Calculated properties

Calculations on PtSe₂ (platinum(IV) selenide) (R-3m) (at 600 K) with r2SCAN+rVV10 yield a lattice thermal conductivity (κl) along [100] of 40 W/(m·K), a κL,b of 40 W/(m·K) and a κph ∥ c of 1.1 W/(m·K).
With r2SCAN+rVV10, we obtain for AgInGeSe4 (I-4) (at 300 K) a frequency at 50% cumulative lattice thermal conductivity of 25 cm-1 and a frequency at 90% cumulative lattice thermal conductivity of 50 cm-1.
Calculations on InGa₃As₄ (P-43m) with r2SCAN+rVV10 yield a maximum phonon wavenumber of 276 cm-1, a highest LO phonon frequency at Γ of 276 cm-1, a mean vibrational frequency of 172 cm-1, a ΘD from the first moment of the phonon DOS of 331 K, a largest gap in the vibrational density of states (VDOS) of 0 cm-1 and a vibrational energy at 0 K of 32.1 meV/atom.
With r²SCAN, we obtain for LaGaOSe₂ (Pca2₁) an energy above hull (E_hull) of 0.0 meV/atom, a cohesive energy of 4.99 eV/atom and a mass per unit volume of 5.76 g/cm3.
With r2SCAN+rVV10, we obtain for Au₂InSbSe₄ (P1) a vibrational free energy at 50 K of 19 meV/atom, a vibrational free energy at 100 K of 10 meV/atom, a vibrational free energy at 200 K of -22 meV/atom, a vibrational free energy at 298 K of -65 meV/atom, a vibrational free energy at 600 K of -240 meV/atom and a vibrational free energy at 1000 K of -534 meV/atom.
Calculations on AuCrSe₂ (R-3m) with r²SCAN yield an energy above hull (E_hull) of 0.0 meV/atom, a cohesive energy of 3.55 eV/atom, a mass per unit volume of 7.51 g/cm3 and a formation energy with SOC of -0.547 eV/atom.
With PBEsol with spin–orbit coupling, we obtain for BaTaS₃ (P6₃/mmc) a ρa(300 K) of 200 μΩ·cm and an electrical resistivity along the c axis at 300 K of 58 μΩ·cm.
With r²SCAN, we obtain for Sr₂ScF₇ (P2₁/c) (at 300 K) a frequency at 50% cumulative lattice thermal conductivity for 100 nm grains of 57 cm-1 and a frequency at 90% cumulative lattice thermal conductivity for 100 nm grains of 191 cm-1.